Crystal & System & Method & Remark & Result \\
\hline
hydroxyl-terminated beta-Ga$_{2}$O$_{3}$ (010) surface carrying 5.8 OH/nm² at terminal sites and 5.8 OH/nm² at bridging sites & surface Ga atom (bonded to 5 O, and to O of the adsorbate; 1.8 Å below the adsorbate-free surface's top heavy atom) beside the adsorbed product of the step O-GaMe2* + O3 → O-GaMe(OOOMe)* (earlier: GaMe3 binds at O-H and loses Me as CH4), surface coverage 0.73 nm⁻² & r2SCAN ΔSCF on r2SCAN+rVV10 geometries & its lab check passed, but had no case like this; the product may have lower forms & Ga 2p3/2 binding energy shift relative to the substrate peak -0.18 eV; ΔBE_initial(Ga 2p3/2) vs. substrate peak -0.35 eV; Ga 2p3/2 core-level shift from the substrate line (final-state part only) 0.17 eV \\
clean GaAs(110) slab & surface Ga atom (bonded to 3 As, and to Cl of the adsorbate; 0.2 Å below the adsorbate-free surface's top heavy atom) beside reacted Cl2 (split into Cl (on As) and Cl (on Ga)), surface coverage 0.74 nm⁻² & r2SCAN ΔSCF on r2SCAN+rVV10 geometries & its lab check passed, but had no case like this; other products may be lower & Ga 2p3/2 binding energy shift relative to the substrate peak 0.14 eV; ΔBE_initial(Ga 2p3/2) vs. substrate peak -0.24 eV; Ga 2p3/2 core-level shift from the substrate line (final-state part only) 0.38 eV \\
hydroxyl-covered wurtzite-type ZnO(0001) bearing 5.6 bridge-bonded OH groups per square nanometer & Ga atom (in CH3Ga; bonded to C, and to 3 O of the surface) of the adsorbed product of the step O-H* + O-GaMe2* → (O)2GaMe* + CH4 (earlier: GaMe3 binds at O-H and loses Me as CH4), surface coverage 0.92 nm⁻² & r2SCAN ΔSCF on r2SCAN+rVV10 geometries & not checked against measurements; the slab has an unscreened polarization field; the product may have lower forms & chemical shift of the Ga 2p3/2 binding energy referenced to Ga bonded to 3 C in trimethylgallium (TMG) vapor -3.26 eV; initial-state term of the Ga 2p3/2 BE shift, ref. Ga bonded to 3 C in gaseous GaMe3 -2.16 eV; core-hole screening contribution to the Ga 2p3/2 BE shift, referenced to Ga bonded to 3 C in gaseous TMG -1.10 eV \\
bare GaN(10-10) & surface Ga atom (bonded to 3 N, and to F of the adsorbate; 0.1 Å below the adsorbate-free surface's top heavy atom; one of 2 alike) beside the adsorbed product of the step WF6 → WF5* + F*, coverage 1.01 per nm² & HSE06 ΔSCF on r2SCAN+rVV10 geometries & its lab check passed, but had no case like this; the product may have lower forms & Ga 2p3/2 binding energy shift relative to the substrate peak 0.56 eV \\
amorphous InGaZnO$_{4}$ with a surface OH density of 6.9 nm⁻² & surface Ga atom (bonded to 3 O, and to N of the adsorbate; 1.4 Å below the adsorbate-free surface's top heavy atom) beside the adsorbed product of the step O-H* + O-Zr(C5H5)(NMe2)2* → (O)2Zr(C5H5)(NMe2)* + HNMe2 (earlier: ZrCp(NMe2)3 binds at O-H and loses NMe2 as HNMe2), surface coverage 0.86 nm⁻² & r2SCAN ΔSCF on r2SCAN+rVV10 geometries & its lab check passed, but had no case like this; one small patch, and a learned potential made the glass; the surface is metastable, as it has a lower form; the product may have lower forms & Ga 2p3/2 binding energy shift relative to the substrate peak 1.00 eV; ΔBE_initial(Ga 2p3/2) vs. substrate peak 1.08 eV; Ga 2p3/2 core-level shift from the substrate line (final-state part only) -0.08 eV \\